First-principles data

Within DFT-r2SCAN, scheelite-type BaMoO₄ in #88 ((001) biaxial strain, ε = -1.5%) is found to have a lowest zone-center optical phonon frequency (negative if imaginary) of 74.17 cm⁻¹, an average electronic part of the relative permittivity of 3.401, a directionally averaged long-wavelength refractive index of 1.844 and a birefringence Δn (ne − no) of -0.006.
rhombohedral Mg₃Ga₂O₆ in #160 was studied in r2SCAN+D3(BJ)-ATM, where its V/N equals 11 Å3/atom.
ZrVMo in P3m1 (on the lattice of ZrNbMo) was studied in DFT-HSE06, where its lowest zone-center optical phonon frequency (negative if imaginary) equals 153.1 cm⁻¹.
rhombohedral V₄Mo in #166 was studied in PET-OMAD-S (machine-learned potential), where its second-order elastic constant C44 equals 44.28 GPa, its Poisson's ratio (Voigt–Reuss–Hill average) equals 0.428, its aggregate compressional wave velocity VP equals 5.399 km s⁻¹, its polycrystalline transverse sound velocity equals 1.909 km s⁻¹ and its elastic Debye temperature θD equals 272.1 K.
Within DFT-r2SCAN, cubic Be₄S₃O in #215 (in the Be₄Se₃O lattice) is found to have a total (electronic + ionic) dielectric constant of 49.
tetragonal Ag₂AuTlTiS₄ in #111 was studied in DFT-HSE06 (remark: without LO-TO splitting), where its highest optical phonon frequency at Γ equals 396 cm⁻¹.
trigonal Si₅C in #156 was studied in DFT-HSE06, where its density of states within about 0.2 eV of the Fermi energy equals 0.017 states/eV per atom.
monoclinic PtTeBr₂ in #11 was studied in rVV10, where its harmonic mean of the directional hole effective masses equals 0.773 m0.